At the DFT (r2SCAN) level, an O atom (bonded to 1 Ga and 3 Zn at 1.84 to 2.03 Å) in a-In–Ga–Zn–O with cation ratio In:Ga:Zn = 2:2:1 (defect-free, quenched sample 4) (remark: such values missed their lab check; a learned potential made the glass) shows a ¹⁷O quadrupole coupling constant (C_Q) of -2.32 MHz and a quadrupole asymmetry parameter η of 0.58. At the DFT (r2SCAN) level, an O atom (bonded to 4 In; 3.33 Å from the defect) at interstitial H (charge -1; as a hydroxyl; nearest metals Ga at 2.4 Å, In at 2.4 Å, Zn at 2.6 Å, In at 2.8 Å and In at 3.1 Å) in a-In–Ga–Zn–O with cation ratio In:Ga:Zn = 10:1:1 (remark: such values missed their lab check; a learned potential made the glass; metals trap two of the electrons, and in HSE06 such forms are almost never as stable as charge +1; includes a lasting rearrangement of the glass) shows a ¹⁷O quadrupole coupling constant (C_Q) of 1.65 MHz and a quadrupole asymmetry parameter η of 0.69. According to r2SCAN with semicore states, an O atom (bonded to 2 In, 1 Ga and 1 Zn at 1.83 to 2.27 Å) in a-In–Ga–Zn–O with cation ratio In:Ga:Zn = 2:1:1 (defect-free, quenched sample 3) (remark: such values missed their lab check; a learned potential made the glass) has a ¹⁷O quadrupole coupling constant (C_Q) of 2.26 MHz. At the HSE06 on r2SCAN geometries level, an O atom (bonded to 1 In and 3 Zn; 3.45 Å from the defect) at interstitial H (charge -1; as H on metal; nearest metals Zn at 1.7 Å, Zn at 1.7 Å, Zn at 2.6 Å, In at 3.0 Å and Zn at 3.1 Å) in amorphous In-Zn oxide (In:Zn = 1:3) (remark: such values missed their lab check; a learned potential made the glass; usually not the lowest form at this charge; includes a lasting rearrangement of the glass) shows a ¹⁷O quadrupole coupling constant (C_Q) of -2.39 MHz. At the LAK on r2SCAN geometries level, an O atom (bonded to 2 In and 1 Ga at 1.90 to 2.09 Å) in a-In–Ga–Zn–O with cation ratio In:Ga:Zn = 4:1:1 (defect-free, quenched sample 3) (remark: such values missed their lab check; a learned potential made the glass) shows a ¹⁷O quadrupole coupling constant (C_Q) of 4.38 MHz. According to HSE06 on r2SCAN geometries, an O atom (bonded to 1 In and 2 Zn; 2.61 Å from the defect) at interstitial H (charge -1; as H on metal; nearest metals Zn at 1.7 Å, In at 2.0 Å, Zn at 2.4 Å, Ga at 3.2 Å and In at 3.2 Å) in a-In–Ga–Zn–O with cation ratio In:Ga:Zn = 4:2:3 (remark: such values missed their lab check; a learned potential made the glass; usually not the lowest form at this charge) has a ¹⁷O quadrupole coupling constant (C_Q) of 4.22 MHz. At the LAK on r2SCAN geometries level, an O atom (bonded to 2 In, 1 Ga and 1 Zn; 3.01 Å from the defect) at an O vacancy holding two H (charge +2; as one H on metal and a hydroxyl; the missing O was bonded to 3 In and 1 Ga; nearest metals Ga at 1.8 Å, In at 2.3 Å, In at 2.5 Å, In at 2.5 Å and Ga at 3.6 Å) in a-In–Ga–Zn–O with cation ratio In:Ga:Zn = 2:1:2 (remark: such values missed their lab check; a learned potential made the glass) shows a ¹⁷O quadrupole coupling constant (C_Q) of -3.31 MHz. At the HSE06 on r2SCAN geometries level, an O atom (bonded to 2 In, 1 Ga and 1 Zn; 3.53 Å from the defect) at interstitial H (charge +1; as a hydroxyl; nearest metals Zn at 2.3 Å, Ga at 2.4 Å, Zn at 2.7 Å, In at 2.8 Å and Ga at 2.9 Å) in a-In–Ga–Zn–O with cation ratio In:Ga:Zn = 3:1:2 (remark: such values missed their lab check; a learned potential made the glass) shows a ¹⁷O quadrupole coupling constant (C_Q) of 2.09 MHz. According to DFT (r2SCAN), an O atom (bonded to 2 In and 1 Zn; 3.57 Å from the defect) at an O vacancy holding two H (charge +2; as one H on metal and a hydroxyl; the missing O was bonded to 1 In and 2 Ga; nearest metals Ga at 1.7 Å, In at 2.2 Å, Ga at 2.5 Å, Zn at 3.0 Å and Ga at 3.5 Å) in amorphous InGaZnO4 of low density (5.53 g/cm³) (remark: such values missed their lab check; a learned potential made the glass) has a ¹⁷O quadrupole coupling constant (C_Q) of 5.89 MHz and a quadrupole asymmetry parameter η of 0.31. According to HSE06 on r2SCAN geometries, an O atom (bonded to 1 In and 3 Zn; 2.71 Å from the defect) at interstitial H (charge -1; as H on metal; nearest metals Zn at 1.7 Å, Zn at 1.9 Å, In at 2.5 Å, Zn at 2.6 Å and Zn at 2.7 Å) in a-In-Zn-O (cation ratio In:Zn = 1:5) (remark: such values missed their lab check; a learned potential made the glass; usually not the lowest form at this charge) has a ¹⁷O quadrupole coupling constant (C_Q) of -2.37 MHz. At the HSE06 on r2SCAN geometries level, an O atom (bonded to 1 In, 2 Ga and 1 Zn; 3.78 Å from the defect) at interstitial H (charge -1; as H on metal; nearest metals In at 1.9 Å, In at 1.9 Å, Zn at 2.7 Å, In at 3.2 Å and In at 3.3 Å) in a-In–Ga–Zn–O with cation ratio In:Ga:Zn = 3:2:1 (remark: such values missed their lab check; a learned potential made the glass; usually not the lowest form at this charge; the sign means little, as η is near 1) shows a ¹⁷O quadrupole coupling constant (C_Q) of -2.67 MHz. At the DFT (r2SCAN) level, an O atom (of a hydroxyl; neighbours In at 2.15 Å (which has 5 O), In at 2.22 Å (5 O), In at 2.44 Å (6 O); H at 0.967 Å; 0.97 Å from the defect) at interstitial H (charge -1; as a hydroxyl; nearest metals In at 2.5 Å, In at 2.5 Å, In at 2.6 Å, In at 2.8 Å and In at 2.8 Å) in amorphous In2O3 (remark: such values missed their lab check; a learned potential made the glass; it may ionize in a larger cell; metals trap two of the electrons, and in HSE06 such forms are almost never as stable as charge +1; includes a lasting rearrangement of the glass) shows a ¹⁷O quadrupole coupling constant (C_Q) of -6.39 MHz and a quadrupole asymmetry parameter η of 0.20. At the LAK on r2SCAN geometries level, an O atom (bonded to 3 In and 1 Zn; 2.61 Å from the defect) at an O vacancy (charge +2; the missing O was bonded to 2 In, 1 Ga and 1 Zn; nearest metals In at 2.3 Å, In at 2.3 Å, Zn at 2.5 Å, Ga at 2.9 Å and In at 3.3 Å) in a-In–Ga–Zn–O with cation ratio In:Ga:Zn = 5:1:3 (remark: such values missed their lab check; a learned potential made the glass; the structure isn't a minimum in HSE06; includes a lasting rearrangement of the glass) shows a ¹⁷O quadrupole coupling constant (C_Q) of -3.06 MHz. At the DFT (r2SCAN) level, an O atom (bonded to 1 Ga and 3 Zn; 2.87 Å from the defect) at an O vacancy (charge 0; the missing O was bonded to 2 Ga and 1 Zn; nearest metals Ga at 1.4 Å, Ga at 1.4 Å, Zn at 2.1 Å, In at 3.1 Å and Zn at 3.2 Å) in a-In–Ga–Zn–O with cation ratio In:Ga:Zn = 1:1:2 (remark: such values missed their lab check; a learned potential made the glass) shows a ¹⁷O quadrupole coupling constant (C_Q) of -2.60 MHz and a quadrupole asymmetry parameter η of 0.60. According to HSE06 on r2SCAN geometries, an O atom (bonded to 1 Ga and 3 Zn; 2.67 Å from the defect) at interstitial H (charge -1; as H on metal; nearest metals Zn at 1.7 Å, Zn at 1.8 Å, Zn at 2.2 Å, Zn at 2.7 Å and Zn at 2.9 Å) in a-In–Ga–Zn–O with cation ratio In:Ga:Zn = 1:1:4 (remark: such values missed their lab check; a learned potential made the glass; usually not the lowest form at this charge) has a ¹⁷O quadrupole coupling constant (C_Q) of -1.47 MHz. At the DFT (r2SCAN) level, an O atom (bonded to 1 Ga and 3 Zn at 1.87 to 2.00 Å) in a-In–Ga–Zn–O with cation ratio In:Ga:Zn = 1:3:6 (defect-free, quenched sample 3) (remark: such values missed their lab check; a learned potential made the glass) shows a ¹⁷O quadrupole coupling constant (C_Q) of 1.40 MHz and a quadrupole asymmetry parameter η of 0.16. According to DFT (r2SCAN), an O atom (bonded to 2 In and 1 Zn; to 2 In and 2 Zn without the defect; 3.21 Å from the defect) at interstitial H (charge -1; as a hydroxyl; nearest metals In at 2.5 Å, Zn at 2.7 Å, In at 2.7 Å, In at 2.8 Å and Zn at 3.1 Å) in amorphous In-Ga-Zn oxide (In:Ga:Zn = 3:1:1) (remark: such values missed their lab check; a learned potential made the glass; it may ionize in a larger cell; metals trap two of the electrons, and in HSE06 such forms are almost never as stable as charge +1) has a ¹⁷O quadrupole coupling constant (C_Q) of 3.44 MHz and a quadrupole asymmetry parameter η of 0.66. According to DFT (r2SCAN), an O atom (bonded to 4 In; 3.62 Å from the defect) at an O vacancy (charge 0; the missing O was bonded to 3 In and 1 Zn; nearest metals Zn at 1.8 Å, In at 2.0 Å, In at 2.5 Å, In at 2.7 Å and Zn at 2.8 Å) in a-In-Zn-O (cation ratio In:Zn = 1:1) (remark: such values missed their lab check; a learned potential made the glass; the sign means little, as η is near 1) has a ¹⁷O quadrupole coupling constant (C_Q) of -1.47 MHz and a quadrupole asymmetry parameter η of 0.93. According to LAK on r2SCAN geometries, an O atom (bonded to 2 In and 2 Zn; 2.77 Å from the defect) at interstitial H (charge -1; as H on metal; nearest metals In at 1.9 Å, In at 1.9 Å, In at 3.1 Å, Zn at 3.1 Å and Zn at 3.2 Å) in a-In-Zn-O (cation ratio In:Zn = 1:2) (remark: such values missed their lab check; a learned potential made the glass; usually not the lowest form at this charge) has a ¹⁷O quadrupole coupling constant (C_Q) of 2.50 MHz. At the LAK on r2SCAN geometries level, an O atom (bonded to 1 In, 1 Ga and 1 Zn; 3.47 Å from the defect) at an O vacancy holding one H (charge +1; as H on metal; the missing O was bonded to 2 In and 1 Ga; nearest metals In at 2.0 Å, In at 2.1 Å, Ga at 3.0 Å, In at 3.3 Å and Zn at 3.3 Å) in a-In–Ga–Zn–O with cation ratio In:Ga:Zn = 1:2:1 (remark: such values missed their lab check; a learned potential made the glass) shows a ¹⁷O quadrupole coupling constant (C_Q) of 4.89 MHz. According to LAK on r2SCAN geometries, an O atom (bonded to 2 In and 2 Zn at 1.98 to 2.16 Å) in amorphous In-Ga-Zn oxide (In:Ga:Zn = 2:1:3) (defect-free, quenched sample 1) (remark: such values missed their lab check; a learned potential made the glass) has a ¹⁷O quadrupole coupling constant (C_Q) of 1.77 MHz. At the DFT (r2SCAN) level, an O atom (bonded to 4 Zn at 1.94 to 2.04 Å) in a-Ga-Zn-O (cation ratio Ga:Zn = 1:1) (defect-free, quenched sample 1) (remark: such values missed their lab check; a learned potential made the glass; the sign means little, as η is near 1) shows a ¹⁷O quadrupole coupling constant (C_Q) of 1.50 MHz and a quadrupole asymmetry parameter η of 0.93. At the DFT (r2SCAN) level, an O atom (bonded to 3 Ga; 3.48 Å from the defect) at interstitial H (charge -1; as a hydroxyl; nearest metals Ga at 2.5 Å, Ga at 2.6 Å, Ga at 2.6 Å, Ga at 2.7 Å and Ga at 3.0 Å) in glassy Ga2O3 (remark: such values missed their lab check; a learned potential made the glass; metals trap two of the electrons, and in HSE06 such forms are almost never as stable as charge +1) shows a ¹⁷O quadrupole coupling constant (C_Q) of 5.71 MHz and a quadrupole asymmetry parameter η of 0.49. At the LAK on r2SCAN geometries level, an O atom (bonded to 3 Ga; to 3 Ga and 1 Zn without the defect; 2.51 Å from the defect) at an O vacancy holding one H (charge -1; as H on metal; the missing O was bonded to 3 Ga; nearest metals Ga at 1.3 Å, Ga at 2.0 Å, Ga at 2.4 Å, Ga at 3.0 Å and Ga at 3.5 Å) in amorphous Ga-Zn oxide (Ga:Zn = 5:1) (remark: such values missed their lab check; a learned potential made the glass; metals trap two of the electrons, and in HSE06 such forms are almost never as stable as charge +1) shows a ¹⁷O quadrupole coupling constant (C_Q) of 4.95 MHz. According to DFT (r2SCAN), an O atom (bonded to 3 In and 1 Ga; 3.06 Å from the defect) at an O vacancy holding one H (charge -1; as H on metal; the missing O was bonded to 1 In and 2 Ga; nearest metals Ga at 1.7 Å, Ga at 1.9 Å, In at 2.0 Å, In at 3.2 Å and Ga at 3.2 Å) in a-In-Ga-O (cation ratio In:Ga = 3:1) (remark: such values missed their lab check; a learned potential made the glass; it may ionize in a larger cell; metals trap two of the electrons, and in HSE06 such forms are almost never as stable as charge +1) has a ¹⁷O quadrupole coupling constant (C_Q) of 2.99 MHz and a quadrupole asymmetry parameter η of 0.32.